DFT results

[harmonic transition-state theory on RPBE//rev-vdW-DF2] reaction CHCHC(O)CHCHC* + O* → CCHCHC(O)CHC* + OH* on the Mo(110) surface: log10 of the forward rate constant in site⁻¹ s⁻¹ at 200 °C and unit coverages = -3.6, log10 of the forward rate constant in site⁻¹ s⁻¹ at 300 °C and unit coverages = -0.7, log10 of the forward rate constant in site⁻¹ s⁻¹ at 400 °C and unit coverages = 1.3, log10 of the reverse rate constant in s⁻¹ at 300 °C, per site at unit coverages = 7.3
[harmonic transition-state theory on RPBE//rev-vdW-DF2] surface reaction CH2C(O)CHC(CH2)O_ads → CH2C(O)CHC(CH)O_ads + H_ads on single-crystal Ru(10-11): base-10 logarithm of the forward reaction rate constant in s⁻¹ at 200 °C = 3.9, base-10 logarithm of the forward reaction rate constant in s⁻¹ at 300 °C = 5.5, base-10 logarithm of the forward reaction rate constant in s⁻¹ at 400 °C = 6.7, log10 of the reverse rate constant in s⁻¹ at 300 °C, per site at unit coverages = 7.0